DFT results

## H-terminated Si(001)-(2×1), band of the Si-B stretch of BH2 bonded to two Si (the lower in wavenumber of 2 such; one mode per cell) at the reacting site after the step BH3(g) + H* → BH2* + H2(g) (at a surface Si atom), lateral cell size 2.4 nm²
PBEsol results
remark: other bonds also changed, which the equation doesn't show; the product may have lower forms
mean bond distance of the stretching bonds: 2.073 angstrom